Computed values

## Ga$_7$Pt$_2$Y$_3$ (space group Cmmm)
DFT-r2SCAN results
worst-axis ρ$_{0λ}$: 42.3 ×10⁻¹⁶ Ω m²

## NpRh$_2$Si$_2$ (space group I4/mmm)
DFT-r2SCAN results
worst-axis ρ$_{0λ}$: 19.4 ×10⁻¹⁶ Ω m²

## TiW (space group Pmmn)
DFT-r2SCAN results
worst-axis ρ$_{0λ}$: 19.5 ×10⁻¹⁶ Ω m²

## Ag$_2$Sc$_2$Y (space group P4/mbm)
DFT-r2SCAN results
worst-axis ρ$_{0λ}$: 22.1 ×10⁻¹⁶ Ω m²
degree of transport spin polarisation: -9 %